With PET-MAD-S 1.6 (machine-learned potential), we obtain for Pd₃Te₃Se (Cm, #8) (remark: doubtful: it includes the strain energy of another functional's geometry) an E_form of -0.3 eV atom⁻¹.
With DFT (PBEsol), we obtain for wurtzite SiGe (P63mc) a volume per atom of 21 Å³/atom.
Calculations on the (100) surface plane of Nb₆WRh (I4/mmm, #139) (film 11.4 angstroms in thickness) with HSE12 (remark: doubtful: it includes the strain energy of another functional's geometry) yield a surface formation energy of 2.7 J m⁻².
With DFT (r2SCAN), we obtain for Ca2Au4Ga3Sn (P-4m2) a mean density of states in a window of roughly ±0.4 eV centred on E_F of 0.380 states/eV per atom.
With hybrid DFT (HSE06), we obtain for a neutral vacancy on the Nb sublattice (V_Nb) (site 3 of 5) in Nb₈As₃P₅ (Cmm2, #35) (periodic cell with 32 atoms) a mean density of states in a window of roughly ±0.4 eV centred on E_F of 0.302 states/eV per atom.
With PBEsol+D3(BJ), we obtain for Cs2RbI3Br6 (C2/m) (remark: doubtful) a directional harmonic mean hole mass ⟨1/m_h*⟩⁻¹ of 1.365 mₑ.
Calculations on the neutral N interstitial (Nᵢ) in TaTi₂C₂Si (P3̄m1, #164) (periodic cell with 48 atoms) with hybrid DFT (HSE06) yield a mean density of states in a window of roughly ±0.4 eV centred on E_F of 0.215 states/eV per atom.
With DFT (r2SCAN), we obtain for Cu substituting for Ni in SrNi2Ge (P63/mmc) (1 in 16) a mean density of states in a window of roughly ±0.4 eV centred on E_F of 0.560 states/eV per atom.
Calculations on a neutral Sn vacancy in Y2MnSnO6 (R3) (40-atom cell) with optB88-vdW yield a total spin magnetic moment of the cell of 16 μ_B and a largest atomic spin magnetic moment of 4.219 μ_B.
With hybrid DFT (HSE06), we obtain for Fr₂ThI₆ (P3̄m1, #164) (remark: doubtful) a m_e* of 1.47 mₑ.
Calculations on a thin (001)-oriented layer of MoIr₂ (approximately 11 Å in thickness, {0001}-oriented in the parent hexagonal frame, rhodium in place of the outermost iridium) with TM yield a mean density of states in a window of roughly ±0.2 eV centred on E_F of 0.981 states/eV per atom.
With MS-B86bl, we obtain for the (110) surface of TiTaNbIr (F-43m) (8.9 Å film) a mean density of states in a window of roughly ±0.2 eV centred on E_F of 1.060 states/eV per atom.
Calculations on Ca₂ZnCdAs₂ (P2/m, #10) with MACE-MPA-0 (machine-learned potential) yield an E_form of -0.7 eV atom⁻¹.
Calculations on substitutional Cl on the O site (Cl_O) in a sheet of NiO₂ (1 of 24 replaced) with r2SCAN+rVV10 yield a ΔE_sub of 0.9 eV.
Calculations on the (112̄0) surface plane of CaLa₂P (R3̄m, #166) (film 6.0 angstroms in thickness) with HISS+SOC (remark: doubtful: it includes the strain energy of another functional's geometry) yield a surface formation energy of 0.8 J m⁻².
With DFT (r2SCAN), we obtain for CdRhF₆ (R3̄, #148) a largest atomic spin magnetic moment of 0.645 μ_B.
With HSE06+D3, we obtain for substitutional Se on the I site (Se_I) in BeZnI₄ (C2, #5) (1 of 24 replaced) a calculated widest band gap in the vicinity of the Fermi level of 2.306 eV, a calculated electronic gap between occupied and empty levels of 1.767 eV, a total spin magnetic moment of the cell of 1 μ_B and a largest atomic spin magnetic moment of 0.501 μ_B.
With DFT-LDA, we obtain for a neutral C interstitial in Zr8CO3 (C2/m) (36-atom cell, from the pure elements) (remark: doubtful: it includes the strain energy of another functional's geometry) a formation energy of -2.0 eV.
With hybrid DFT (HSE06), we obtain for the (0001) surface plane of Ir₂CoAl₄ (R3̄m, #166) (film 19.9 angstroms in thickness) (remark: doubtful: it includes the strain energy of another functional's geometry) a surface formation energy of 1.6 J m⁻².
With MACE-MPA-0 (machine-learned potential), we obtain for CuZn2Al (Pmmn) (remark: without LO-TO splitting) a top zone-centre optical mode of 253 cm-1.
Calculations on a neutral vacancy on the Se sublattice (V_Se) (6-fold site) in Sb₆Se₄Te₅ (P1̄, #2) (periodic cell with 30 atoms) with r2SCAN+D3(BJ) yield an average outward breathing displacement of the defect's nearest neighbours of -0.150 Å and a maximum change in position of a host atom of 0.669 Å.
With MS-PBEl, we obtain for substitutional Zn on the Pd site (Zn_Pd) in Ta₃Pd (Pm3̄n, #223) (1 of 8 replaced) a mean density of states in a window of roughly ±0.4 eV centred on E_F of 0.933 states/eV per atom.
Calculations on the (11-20) surface of MgLaAu2Zn2 (P-3m1) (6.7 Å film) with DFT (r2SCAN) yield a surface formation energy of 1.1 J m⁻².
Calculations on BaPtZn₃ (Cmc2₁, #36) with MACE-MPA-0 (machine-learned potential) yield a volume per atom of 22 Å³/atom.